Simulation summary

Calculations on Mg2CdHg2Te5 [C222, orthorhombic] with optB88-vdW (remark: doubtful: it includes the strain energy of another functional's geometry) yield an E_form of -0.5 eV atom⁻¹.
Calculations on RhC6N6H3 [P-31m] with PET-OMat-S (machine-learned potential) yield a bulk modulus of 50 GPa.